Simulation summary

crystal & functional & result \\
\hline
homogeneous gas reaction in which NbBr$_5$ and BCl$_3$ swap ligands to yield NbBr$_4$Cl and BBrCl$_2$ & ωB97X-D3(BJ) & TS entropy at 298 K and 1 bar relative to separated reactants (singlet pathway, step 2 of 2) -169.6 J/(mol K); zero-point energy contribution to the transition-state enthalpy relative to the separated reactants (singlet pathway, step 2 of 2) 0.3 kJ/mol \\
the gas-phase ligand exchange Hf(N(CH3)2)3Cp + Al(CH3)3 → Hf(N(CH3)2)2(CH3)Cp + Al(N(CH3)2)(CH3)2 & ωB97X-D3(BJ) & activation entropy on the singlet pathway, T = 298 K, p = 1 bar, separated-reactant reference -212.7 J/(mol K); zero-point energy contribution to the TS enthalpy on the singlet path relative to isolated reactants 9.5 kJ/mol \\